Calculated properties

Al₂C₂GaN₃Si₂ [#44] was studied in DFT (r2SCAN), where its formation enthalpy equals -0.85 eV per atom. PbSb₂Te₄ [#166] was studied in rev-vdW-DF2, where its formation enthalpy equals -0.20 eV per atom. Within DFT (r2SCAN), Cu₂SeSiTe₂ [#36] is found to have a formation enthalpy of -0.16 eV per atom. MnCuAs [Pnma] was studied in DFT (r2SCAN), where its formation enthalpy equals -0.25 eV per atom.